At the PBEsol on HSE06 geometries level, W on Ga's site with added H (charge +3; spin moment 1 μB; 2.7 Å into the amorphous InGa3Zn2O8 from the interface; nearest its centre are H at 1.6 Å, W at 1.6 Å and O at 2.0 Å) in a stack of a-Al2O3/a-InGa3Zn2O8 stack (remark: atoms' shifts narrowly missed their lab check; one small model of the interface; includes a wider rearrangement of the stack; a lower structure may be missing) shows a change in initial-state Zn 2p binding energy caused by the defect at one atom 4.0 Å from its centre of 0.44 eV, a defect-induced ΔE_B(O 1s) (initial state, one atom 4.5 Å from the defect center, lower of 2 distinct values there) of 0.29 eV, a defect-induced O 1s BE shift without final-state effects (one atom 4.5 Å from the defect center, higher signed value of the 2 site types there) of 0.49 eV and a change in initial-state Zn 2p binding energy caused by the defect at one atom 4.6 Å from its centre of 0.54 eV.

At the PBEsol on HSE06 geometries level, an O vacancy with added NH (charge 0; at the interface; nearest its centre are H at 0.5 Å, N at 0.5 Å and Ga at 2.1 Å) in a stack of a-Al2O3/a-InGaZn4O7 stack (remark: atoms' shifts narrowly missed their lab check; one small model of the interface; includes a wider rearrangement of the stack; atoms move off their sites) shows a change in initial-state Zn 2p binding energy caused by the defect at one atom 3.4 Å from its centre of 0.13 eV, a defect-induced initial-state O 1s binding-energy shift for one atom 3.4 Å from the defect center (3rd highest value among 3 site types at that distance) of -1.39 eV, an initial-state ΔBE(O 1s) due to the defect (single atom, 2nd highest ΔBE of 3 site types 3.4 Å from defect center) of -0.32 eV and an initial-state O 1s core-level shift (CLS) in binding energy due to the defect for a single atom at 3.4 Å from its centre (highest in value of 3 inequivalent sites there) of 0.43 eV.

At the PBEsol on HSE06 geometries level, an O vacancy with 2 N in place of 2 O beside it (charge +2; 0.8 Å into the amorphous InGaZn4O7 from the interface; nearest its centre are N at 0.4 Å, N at 1.1 Å and Hf at 2.0 Å) in a stack of a-HfO2/a-InGaZn4O7 stack (remark: atoms' shifts narrowly missed their lab check; one small model of the interface; includes a wider rearrangement of the stack; atoms move off their sites) shows a change in initial-state Zn 2p binding energy caused by the defect at one atom 4.2 Å from its centre of 0.00 eV.

At the PBEsol on HSE06 geometries level, interstitial Ag (charge +1; 0.5 Å into the amorphous In3GaZn2O8 from the interface; nearest its centre are Ag at 0.0 Å, O at 2.2 Å and O at 2.2 Å) in a stack of a-HfO2/a-In3GaZn2O8 stack (remark: atoms' shifts narrowly missed their lab check; one small model of the interface; includes a wider rearrangement of the stack; atoms move off their sites) shows a change in initial-state Zn 2p binding energy caused by the defect at one atom 2.7 Å from its centre of 0.14 eV, a change in initial-state O 1s binding energy caused by the defect at one atom 2.9 Å from its centre of 0.52 eV, a defect-induced ΔE_B(O 1s) (initial state, one atom 3.1 Å from the defect center, lower of 2 distinct values there) of -0.01 eV, a defect-induced O 1s BE shift without final-state effects (one atom 3.1 Å from the defect center, higher signed value of the 2 site types there) of 0.10 eV, a defect-induced ΔE_B(Hf 4f) (initial state, one atom 3.1 Å from the defect center, lower of 2 distinct values there) of 0.01 eV and a defect-induced Hf 4f BE shift without final-state effects (one atom 3.1 Å from the defect center, higher signed value of the 2 site types there) of 0.18 eV.